1. bare W(110) versus amorphous SiO2 with 4.1 OH per nm², initial uptake of HfCl4 after the inhibitor 1,3-dimethylimidazol-2-ylidene (100 Pa; a layer with a one-molecule gap in each cell wherever it stays, which leaves SiO2 with none), precursor at 10 Pa: transition-state theory on rev-vdW-DF2//r2SCAN+rVV10 (no better than guessing on published processes) (remark: this method missed its lab check on sticking probabilities; first steps on ideal surfaces, not a film's selectivity; one patch of a glass that a learned potential made; the slab has a lower form; this approach missed its lab check on selectivity; uptake on SiO2 may be too high; uptake on W(110) may be too high) orders of magnitude by which uptake on W(110) is faster than on SiO$_{2}$ at 150 °C 0.1, orders of magnitude by which uptake on W(110) is faster than on SiO$_{2}$ at 250 °C 0.4, orders of magnitude by which uptake on W(110) is faster than on SiO$_{2}$ at 350 °C 0.3